Within r2SCAN+SOC, IrInO4 (P2_1/c, no. 14) is found to have an electronic density of states near the Fermi level (within about 0.4 eV) of 0.441 states/eV per atom.

H substituting for Ge (site 3 of 3) in Sn3Ge3Si8 (R3m) (1 in 9) was studied in HSE06, where its calculated occupied-unoccupied gap equals 0.000 eV.

A neutral Ba-on-La antisite (Ba_La) in BaLa2RuO6 (R-3, no. 148) (40-atom supercell) was studied in r²SCAN, where its mean radial displacement of the defect's first coordination shell (positive outward) equals 0.129 Å and its displacement d_max of the most displaced host atom equals 0.228 Å.

Within r²SCAN, a Zr dopant on a Ta site (Zr_Ta) (site 3 of 4) in HfTa2WC4 (R3m, no. 160) (with 25% zirconium) is found to have a length of lattice vector a of 3.184 Å, a lattice constant c of 62.37 Å, a mean dopant-site bond length (CN = 6) of 2.322 Å and a ΔV/V (per-atom volumes) of 1.929 %.